Calculated properties

Sb2S3 [C2/m, #12], [100] axis strained uniaxially by -1.5% by revPBE+D3(BJ) => energy difference ΔE with respect to the unstrained lattice 0.650 meV atom⁻¹, uniaxial stress (+ tensile, − compressive) -0.637 GPa
ordered Ga0.5Al0.5N [P3m1, #156], (0001)-plane biaxial strain: +1% by PBE+D3 => energy difference ΔE with respect to the unstrained lattice 2.857 meV atom⁻¹, avg. in-plane stress (+ = tension) 4.215 GPa
ferroelectric LiTaO3, (0001)-plane biaxial strain: -1.5% by PET-OMat-S (machine-learned potential) => energy difference ΔE with respect to the unstrained lattice 3.551 meV atom⁻¹, avg. in-plane stress (+ = tension) -3.548 GPa
ordered Zn0.5Hg0.5S0.5Se0.5 [Pmm2, #25], (001)-plane biaxial strain: -1.5% by SCAN => energy difference ΔE with respect to the unstrained lattice 1.831 meV atom⁻¹, avg. in-plane stress (+ = tension) -0.749 GPa
ordered Cd0.2Zn0.8S0.2Se0.8 [R3m, #160], [0001] axis strained uniaxially by -1.5% by Stillinger-Weber (force field) => energy difference ΔE with respect to the unstrained lattice 1.505 meV atom⁻¹, uniaxial stress (+ tensile, − compressive) -1.365 GPa
MgZnCu [Imma, #74], [100] axis strained uniaxially by +3.6% by PBE+D3(BJ) (remark: doubtful) => energy difference ΔE with respect to the unstrained lattice 9.137 meV atom⁻¹
AuCuIn8 [C222, #21], (001)-plane biaxial strain: -4.5% by PET-OMat-S (machine-learned potential) => energy difference ΔE with respect to the unstrained lattice 16.44 meV atom⁻¹, avg. in-plane stress (+ = tension) -2.189 GPa
B2 PdMn, under biaxial strain of +3% in the (110) plane, other dimensions fixed by SevenNet-0 (machine-learned potential) => energy difference ΔE with respect to the unstrained lattice 26.50 meV atom⁻¹, avg. in-plane stress (+ = tension) 8.657 GPa
ZrO2 [P42/nmc], +1% uniaxial strain along [001] by rigid-ion Morse (force field) (remark: doubtful) => energy difference ΔE with respect to the unstrained lattice 2.105 meV atom⁻¹, uniaxial stress (+ tensile, − compressive) 6.187 GPa
Sc4AlN5 [R-3m], -2.4% uniaxial strain along [0001] by PET-MAD-S 1.6 (machine-learned potential) => energy difference ΔE with respect to the unstrained lattice 8.413 meV atom⁻¹, uniaxial stress (+ tensile, − compressive) -10.55 GPa
ScInN2 [Cm], +2.4% shear strain between [001] and [010] by DFT (PBE) => energy difference ΔE with respect to the unstrained lattice 1.081 meV atom⁻¹, shearing stress (τ) 0.946 GPa
TiSiO4 [P2], +1.5% uniaxial strain along [010] by DFT (PBEsol) => energy difference ΔE with respect to the unstrained lattice 0.343 meV atom⁻¹, uniaxial stress (+ tensile, − compressive) 0.624 GPa